near-interface Si dangling bond (three Si–C back bonds) in polar-face 4H-SiC/SiO2 after S addition, interface 1 (SiO2 on the silicon face, (0001), of 4H-SiC), 0.8 Å into the 4H-SiC
functional: HSE06 hybrid DFT
remark: one site in one model; a lower structure may be missing; the passivant also bonds to other atoms; its rebonding leaves an atom further out short of a bond; its depth differs with its charge; this method missed its lab check
E_t − E_v (+1/0), 4H-SiC: 0.87 eV

near-interface C dangling bond (three C–Si back bonds) in Al2O3/4H-SiC(0001) after F addition, interface 2 (Al2O3 on the carbon face, (000-1), of 4H-SiC), 1.0 Å into the 4H-SiC
functional: TASK
remark: one site in one model; a metastable level in HSE06; a lower structure may be missing; the passivant doesn't stay bonded at the defect; the defect moves or rebonds away from this site; involves a charge that breaks a bond of the interface's own; the carrier is trapped on other atoms nearby; its depth differs with its charge; the same calculation in HSE06 missed its lab check
E_t − E_v (-1/-2), 4H-SiC: 0.52 eV